At the HSE06 level, S2Se2Sn5Te (space group R3m, rhombohedral) (+1.2% biaxial strain in the (10-10) plane) shows a V/N of 28.0 Å^3/atom.
According to LDA, the gallium nitride Ga2N (space group P63mc, hexagonal) has a V/N of 12.0 Å^3/atom.
According to HSE06+D3, Mg2Al2Te4Se (space group P-3m1) (-0.5% uniaxial strain along [1-100]) has a V/N of 28.3 Å^3/atom.
At the MACE-MPA-0 (machine-learned potential) level, the lanthanum rhodium germanide LaRhGe3 (space group Fmm2, orthorhombic) shows a V/N of 20.3 Å^3/atom.